{"formula": "L21 MnCo2Si", "case": "Au substitutional on Mn, 1 out of 8", "xc": "r2SCAN+rVV10", "density of states N(E) averaged over approximately EF ± 0.4 eV [states/eV per atom]": 0.294, "total magnetic moment per cell [μ_B]": 39.99, "largest on-site spin moment [μ_B]": 3.258}
{"formula": "Mg2Y3In", "sg": "P-3m1", "xc": "rev-vdW-DF2", "density of states N(E) averaged over approximately EF ± 0.2 eV [states/eV per atom]": 0.919}